DFT results

Compound  System  Method  Remark  Result
Ta-doped 2H-MoTe2 (P63/mmc) with 3.12% of Mo sites substituted (4.1×10²⁰ cm⁻³)  layered bulk crystal, periodic neutral dopants, pristine r2SCAN+rVV10 cell, no SOC  r²SCAN on r²SCAN+rVV10 geometries  not checked against measurements; the sampled k-points may miss some valleys  VBM position above EF 0.089 eV; distance of the Fermi level below the bottom of the conduction band 0.951 eV
Si (Fd-3m) with B on 3.12% of the Si sites (1.5×10²¹ cm⁻³)  periodic array of neutral dopants, at the undoped r2SCAN lattice, no spin-orbit coupling  TASK on r²SCAN geometries  not checked against measurements  E_VBM − EF of the pure host at equal hole concentration with a homogeneous compensating background charge 0.444 eV
SiGe (F-43m) with Tl replacing 3.12% of the Si atoms (7.3×10²⁰ cm⁻³)  long-range-ordered alloy, regularly spaced neutral dopants, constrained to the pristine r2SCAN cell, no SO coupling  r²SCAN  not checked against measurements  VBM position above EF 0.265 eV; distance of the Fermi level below the bottom of the conduction band 0.884 eV
N-doped 2H-WS2 (P63/mmc) with 2.08% of S sites substituted (7.7×10²⁰ cm⁻³)  layered bulk crystal, periodic neutral dopants, pristine r2SCAN+rVV10 cell, no SOC  TASK on r²SCAN+rVV10 geometries  not checked against measurements  E_VBM − EF of the pure host at equal hole concentration with a homogeneous compensating background charge 0.440 eV
V-doped 2H-MoSe2 (P63/mmc) with 3.12% of Mo sites substituted (5.0×10²⁰ cm⁻³)  layered bulk crystal, periodic neutral dopants, pristine r2SCAN+rVV10 cell, no SOC  LAK on r²SCAN+rVV10 geometries  not checked against measurements; the sampled k-points may miss some valleys  VBM position above EF 0.204 eV; distance of the Fermi level below the bottom of the conduction band 1.227 eV
SiGe (F-43m) with B replacing 0.926% of the Ge atoms (2.2×10²⁰ cm⁻³)  long-range-ordered alloy, regularly spaced neutral dopants, constrained to the pristine r2SCAN cell, no SO coupling  LAK on r²SCAN geometries  not checked against measurements  VBM position above EF 0.132 eV; distance of the Fermi level below the bottom of the conduction band 1.236 eV
heavily cadmium-doped GaAs (F-43m, 1.4×10²¹ dopant atoms/cm³ on 6.25% of the gallium sites)  periodically repeated neutral dopants, lattice constants fixed at the undoped r2SCAN values, no SOC  LAK on r²SCAN geometries  not checked against measurements  E_VBM − EF of the pure host at equal hole concentration with a homogeneous compensating background charge 0.340 eV
Al-doped Si3Ge (P-4m2, 1.5×10²¹ cm⁻³, 4.17% of Si sites substituted)  ordered alloy, periodic array of neutral dopants, site beside 2 Si and 2 Ge, at the undoped r2SCAN lattice, site symmetry mm2, no spin-orbit coupling  LAK on r²SCAN geometries  not checked against measurements; another form is close in energy, and other methods may prefer it  E_VBM − EF of the pure host at equal hole concentration with a homogeneous compensating background charge 0.420 eV
GaAs (F-43m) with Cd replacing 1.56% of the Ga atoms (3.4×10²⁰ cm⁻³)  periodically repeated neutral dopants, lattice constants fixed at the undoped r2SCAN values, no SOC  r²SCAN  not checked against measurements  depth of EF below the valence-band edge for rigid undoped-host bands with the same hole count 0.143 eV; Fermi-level DOS of the undoped crystal in the rigid-band approximation (RBA) at the same hole density p 3.7e+21 per eV per cm³
InP (F-43m) with Si on 6.25% of the P sites (1.2×10²¹ cm⁻³)  periodic array of neutral dopants, at the undoped r2SCAN+rVV10 lattice, no spin-orbit coupling  TASK on r²SCAN geometries  not checked against measurements  E_VBM − EF of the pure host at equal hole concentration with a homogeneous compensating background charge 0.283 eV
Si3Ge (P-4m2) with Al on 3.12% of the Ge sites (3.8×10²⁰ cm⁻³)  ordered alloy, periodic array of neutral dopants, at the undoped r2SCAN lattice, no spin-orbit coupling  TASK on r²SCAN geometries  not checked against measurements  E_VBM − EF of the pure host at equal hole concentration with a homogeneous compensating background charge 0.209 eV
InP (F-43m) with Mg on 6.25% of the In sites (1.2×10²¹ cm⁻³)  periodic array of neutral dopants, at the undoped r2SCAN+rVV10 lattice, no spin-orbit coupling  HSE06 on r²SCAN geometries  not checked against measurements  E_VBM − EF of the pure host at equal hole concentration with a homogeneous compensating background charge 0.289 eV
4H-SiC (P63mc) with Ga on 1.56% of the Si sites (7.6×10²⁰ cm⁻³)  periodic array of neutral dopants, site beside 4 C (hexagonal), at the undoped r2SCAN lattice, site symmetry 3m, no spin-orbit coupling  r²SCAN  not checked against measurements; another form is close in energy, and other methods may prefer it  VBM position above EF 0.115 eV; distance of the Fermi level below the bottom of the conduction band 2.679 eV
heavily boron-doped SiGe (F-43m, 1.5×10²¹ dopant atoms/cm³ on 6.25% of the germanium sites)  long-range-ordered alloy, regularly spaced neutral dopants, constrained to the pristine r2SCAN cell, no SO coupling  HSE06 on r²SCAN geometries  not checked against measurements  depth of EF below the valence-band edge for rigid undoped-host bands with the same hole count 0.446 eV; Fermi-level DOS of the undoped crystal in the rigid-band approximation (RBA) at the same hole density p 5.4e+21 per eV per cm³
bulk Ge (Fd-3m) containing Al_Ge defects at a site fraction of 0.781% (3.4×10²⁰ cm⁻³)  periodically repeated neutral dopants, lattice constants fixed at the undoped r2SCAN values, no SOC, L-point conduction band edge  r²SCAN  not checked against measurements  depth of EF below the valence-band edge for rigid undoped-host bands with the same hole count 0.214 eV; Fermi-level DOS of the undoped crystal in the rigid-band approximation (RBA) at the same hole density p 2.6e+21 per eV per cm³
Nb-doped 2H-MoTe2 (P63/mmc) with 3.12% of Mo sites substituted (4.1×10²⁰ cm⁻³)  layered bulk crystal, periodic neutral dopants, pristine r2SCAN+rVV10 cell, no SOC  r²SCAN on r²SCAN+rVV10 geometries  not checked against measurements  depth of EF below the valence-band edge for rigid undoped-host bands with the same hole count 0.121 eV; Fermi-level DOS of the undoped crystal in the rigid-band approximation (RBA) at the same hole density p 7.3e+21 per eV per cm³
3C-SiC:B (F-43m, [B] = 1.8×10²¹ cm⁻³, 3.7% of Si sites)  periodically repeated neutral dopants, lattice constants fixed at the undoped r2SCAN values, no SOC  r²SCAN  not checked against measurements  depth of EF below the valence-band edge for rigid undoped-host bands with the same hole count 0.180 eV; Fermi-level DOS of the undoped crystal in the rigid-band approximation (RBA) at the same hole density p 1.4e+22 per eV per cm³
Si:Al (Fd-3m, 3.12 at.% substitutional, N_Al = 1.5×10²¹ cm⁻³)  periodically repeated neutral dopants, lattice constants fixed at the undoped r2SCAN values, no SOC  HSE06 on r²SCAN geometries  not checked against measurements  VBM position above EF 0.353 eV; distance of the Fermi level below the bottom of the conduction band 1.367 eV
Al-doped 3C-SiC (F-43m, 4.5×10²⁰ cm⁻³, 0.926% of Si sites substituted)  periodically repeated neutral dopants, lattice constants fixed at the undoped r2SCAN values, no SOC  TASK on r²SCAN geometries  not checked against measurements  VBM position above EF 0.059 eV; distance of the Fermi level below the bottom of the conduction band 2.028 eV
Nb-substituted 2H-WS2 (P63/mmc, 12.5% of the W sublattice, 2.3×10²¹ dopants/cm³)  layered bulk crystal, periodic neutral dopants, pristine r2SCAN+rVV10 cell, no SOC  r²SCAN on r²SCAN+rVV10 geometries  not checked against measurements  depth of EF below the valence-band edge for rigid undoped-host bands with the same hole count 0.729 eV; Fermi-level DOS of the undoped crystal in the rigid-band approximation (RBA) at the same hole density p 9.6e+21 per eV per cm³
SiGe (F-43m) with B on 0.926% of the Si sites (2.2×10²⁰ cm⁻³)  ordered alloy, periodic array of neutral dopants, at the undoped r2SCAN lattice, no spin-orbit coupling  r²SCAN  not checked against measurements  depth of EF below the valence-band edge for rigid undoped-host bands with the same hole count 0.137 eV; Fermi-level DOS of the undoped crystal in the rigid-band approximation (RBA) at the same hole density p 2.5e+21 per eV per cm³
InAs (F-43m) with Zn on 3.12% of the In sites (5.6×10²⁰ cm⁻³)  periodic array of neutral dopants, at the undoped r2SCAN+rVV10 lattice, no spin-orbit coupling  TASK on r²SCAN geometries  not checked against measurements  VBM position above EF 0.184 eV; distance of the Fermi level below the bottom of the conduction band 0.860 eV
heavily carbon-doped GaAs (F-43m, 1.4×10²¹ dopant atoms/cm³ on 6.25% of the arsenic sites)  periodically repeated neutral dopants, lattice constants fixed at the undoped r2SCAN values, no SOC  TASK on r²SCAN geometries  not checked against measurements  VBM position above EF 0.333 eV; distance of the Fermi level below the bottom of the conduction band 1.601 eV
Al-substituted Si3Ge (P-4m2, 1.56% of Ge atoms replaced, dopant density 1.9×10²⁰ cm⁻³)  long-range-ordered alloy, regularly spaced neutral dopants, constrained to the pristine r2SCAN cell, no SO coupling  TASK on r²SCAN geometries  not checked against measurements  VBM position above EF 0.129 eV; distance of the Fermi level below the bottom of the conduction band 0.862 eV
Zn-substituted GaN (P63mc, Ga-site dopant fraction 2.08%, dopant density 9.2×10²⁰ cm⁻³)  periodically repeated neutral dopants, lattice constants fixed at the undoped r2SCAN values, no SOC  r²SCAN  not checked against measurements  depth of EF below the valence-band edge for rigid undoped-host bands with the same hole count 0.133 eV; Fermi-level DOS of the undoped crystal in the rigid-band approximation (RBA) at the same hole density p 1.1e+22 per eV per cm³
P-doped 2H-WS2 (P63/mmc) with 2.08% of S sites substituted (7.7×10²⁰ cm⁻³)  layered bulk crystal, periodic neutral dopants, pristine r2SCAN+rVV10 cell, no SOC  LAK on r²SCAN+rVV10 geometries  not checked against measurements  E_VBM − EF of the pure host at equal hole concentration with a homogeneous compensating background charge 0.437 eV
4H-SiC (P63mc) with Al on 2.78% of the Si sites (1.3×10²¹ cm⁻³)  periodic array of neutral dopants, site beside 4 C (hexagonal), at the undoped r2SCAN lattice, site symmetry 3m, no spin-orbit coupling  r²SCAN  not checked against measurements; another form is close in energy, and other methods may prefer it  VBM position above EF 0.168 eV; distance of the Fermi level below the bottom of the conduction band 2.737 eV
As-substituted 2H-WSe2 (P63/mmc, 6.25% of the Se sublattice, 2.0×10²¹ dopants/cm³)  layered bulk crystal, periodic neutral dopants, pristine r2SCAN+rVV10 cell, no SOC  HSE06 on r²SCAN+rVV10 geometries  not checked against measurements  depth of EF below the valence-band edge for rigid undoped-host bands with the same hole count 0.462 eV; Fermi-level DOS of the undoped crystal in the rigid-band approximation (RBA) at the same hole density p 1.1e+22 per eV per cm³
InAs (F-43m) with C replacing 1.56% of the As atoms (2.8×10²⁰ cm⁻³)  neutral dopants in a periodic supercell, lattice constants fixed at the undoped r2SCAN+rVV10 values, without SOC  r²SCAN  not checked against measurements  depth of EF below the valence-band edge for rigid undoped-host bands with the same hole count 0.115 eV; Fermi-level DOS of the undoped crystal in the rigid-band approximation (RBA) at the same hole density p 3.7e+21 per eV per cm³
Ge (Fd-3m) with Al on 1.56% of the Ge sites (6.8×10²⁰ cm⁻³)  periodic array of neutral dopants, at the undoped r2SCAN lattice, no spin-orbit coupling, conduction band edge taken at L  LAK on r²SCAN geometries  not checked against measurements  E_VBM − EF of the pure host at equal hole concentration with a homogeneous compensating background charge 0.321 eV
V-doped 2H-WSe2 (P63/mmc) with 3.12% of W sites substituted (5.0×10²⁰ cm⁻³)  layered bulk crystal, periodic neutral dopants, pristine r2SCAN+rVV10 cell, no SOC  TASK on r²SCAN+rVV10 geometries  not checked against measurements  depth of EF below the valence-band edge for rigid undoped-host bands with the same hole count 0.265 eV; Fermi-level DOS of the undoped crystal in the rigid-band approximation (RBA) at the same hole density p 4.3e+21 per eV per cm³
As-doped 2H-MoSe2 (P63/mmc) with 2.08% of Se sites substituted (6.7×10²⁰ cm⁻³)  layered bulk crystal, periodic neutral dopants, pristine r2SCAN+rVV10 cell, no SOC  LAK on r²SCAN+rVV10 geometries  not checked against measurements; the sampled k-points may miss some valleys  VBM position above EF 0.269 eV; distance of the Fermi level below the bottom of the conduction band 1.274 eV